Computed values

formula	symmetry	theory	minimum plasma energy over polarizations [eV]	second-largest principal plasma energy ħω_p as a fraction of the largest	solar absorptance of a flat surface [%]	visible light transmission (VLT) at 10 nm film thickness [%]	plasmonic figure of merit −ε′/ε″ at 633 nm	reflectance at 633 nm [%]
CaY3O2N2	R-3m	r²SCAN	1.24	1	47	94	1.47	56